{"compound": "B2 TiPt", "space_group": "No. 221", "method": "GGA-PBEsol", "DOS within ~0.2 eV of EF [states/eV per atom]": 1.449, "mean Fermi velocity ⟨vF⟩ [10⁵ m/s]": 3.827}
{"compound": "RuCoNi2Si8", "space_group": "No. 160", "system": "at 4 GPa", "method": "GGA-PBEsol", "DOS within ~0.4 eV of EF [states/eV per atom]": 0.264}
{"compound": "FeTaS4", "space_group": "No. 187", "system": "(0001)-plane biaxial strain: +3%", "method": "rev-vdW-DF2", "DOS within ~0.2 eV of EF [states/eV per atom]": 0.700, "degree of spin polarisation around EF [%]": -18.78, "largest local magnetic moment (spin contribution) [Bohr magnetons]": 1.576, "energy difference ΔE with respect to the unstrained lattice [meV atom⁻¹]": 19.46, "average in-plane stress (tensile positive) [GPa]": 5.682}
{"compound": "CrFeTeO6", "space_group": "No. 102", "method": "r²SCAN", "largest local magnetic moment (spin contribution) [Bohr magnetons]": 4.130}